{"formula": "Cu_In near the a-HfO₂/a-In₃GaZn₂O₈ interface", "case": "distance to interface 2 = 0.6 Å, in a-In₃GaZn₂O₈, O coordination number 6", "xc": "DFT-HSE06", "remark": "one site in one model; one charge is only metastable; includes rebonding", "vertical level above valence band of amorphous In3GaZn2O8 (charge -2 to -1) [eV]": 2.31, "relaxation energy after the vertical transition (charge -2 to -1) [eV]": 1.21, "mass-weighted displacement ΔQ between the charge states (-1/-2) [amu^½ Å]": 4.6}